Calculated properties

[PET-MAD-S 1.6 (machine-learned potential)] BaSrSeTe (R3m, No. 160): volume = 36.8 Å³ per atom
[MACE-MPA-0 (machine-learned potential)] SbTiO3 (R3m): volume = 13.9 Å³ per atom
[DFT-PBEsol] Hf2FeN (R-3m): volume = 13.8 Å³ per atom
[SevenNet-l3i5 (machine-learned potential)] NbCoCu₄ (F-43m, No. 216), -1.5% biaxial strain in the (001) plane: volume = 12.5 Å³ per atom
[GAM] Co₃CuTi₂ (P3m1, No. 156), at 4.5 GPa (remark: doubtful): volume = 12.9 Å³ per atom
[MACE-MPA-0 (machine-learned potential)] BaTiS₄ (C2/c, No. 15), -2% biaxial strain in the (100) plane: volume = 27.1 Å³ per atom
[DFT-PBEsol] Sn4SSe3 (C2/m): volume = 25.6 Å³ per atom
[DFT-r2SCAN] In2Al3N5 (R3m): volume = 12.4 Å³ per atom